DFT results

formula, system, functional, remark, result
a-SiO₂ with an OH site density of 4.1 sites/nm², "Mo(C6H6)2 adsorbed on a full inhibitor layer of (dimethylamino)trimethylsilane (bound by SiMe3(NMe2) + H* → SiC3H9* + C2H7N; 2.8 per nm²), 1.45 nm² surface unit cell", transition-state theory on optB88-vdW//r2SCAN+rVV10, not checked against measurements; a structure isn't fully relaxed; one patch of a glass that a learned potential made; the slab has a lower form; with estimated vibrations, "activation energy of non-dissociative desorption at 250 °C (Arrhenius) 0.70 eV; 150 °C rate constant for desorption as the intact molecule, as log10(k/s⁻¹) 8.1; 250 °C rate constant for desorption as the intact molecule, as log10(k/s⁻¹) 9.7; 350 °C rate constant for desorption as the intact molecule, as log10(k/s⁻¹) 10.8"
"NH₂/NH-terminated a-Si₃N₄ (4.3 and 4.3 groups/nm², respectively) following N–H* + MoO₂Br₂(g) → N–MoO₂Br* + HBr(g)", "H2 adsorbed, 1.16 nm² surface unit cell", transition-state theory on HSE06-D3(BJ)//r2SCAN+rVV10, not checked against measurements; one patch of a glass that a learned potential made; the precursor's own reaction is doubtful; the slab has a lower form, "activation energy of non-dissociative desorption at 250 °C (Arrhenius) 0.04 eV; 150 °C rate constant for desorption as the intact molecule, as log10(k/s⁻¹) 12.3; 250 °C rate constant for desorption as the intact molecule, as log10(k/s⁻¹) 12.4; 350 °C rate constant for desorption as the intact molecule, as log10(k/s⁻¹) 12.5; 450 °C rate constant for desorption as the intact molecule, as log10(k/s⁻¹) 12.5"
clean W(110) surface, "MoCl5 adsorbed on a full inhibitor layer of bis(dimethylamino)dimethylsilane (bound by SiMe2(NMe2)2 → SiC4H12N* + C2H6N*; 1.3 per nm²), less one molecule per cell,, 1.48 nm² surface unit cell", transition-state theory on r2SCAN+rVV10, not checked against measurements; with estimated vibrations, "activation energy of non-dissociative desorption at 400 °C (Arrhenius) 6.54 eV; lg(A/s⁻¹) for desorption of the undissociated molecule, T = 400 °C 18.7; 250 °C rate constant for desorption as the intact molecule, as log10(k/s⁻¹) -44.3; 400 °C rate constant for desorption as the intact molecule, as log10(k/s⁻¹) -30.3; 550 °C rate constant for desorption as the intact molecule, as log10(k/s⁻¹) -21.4"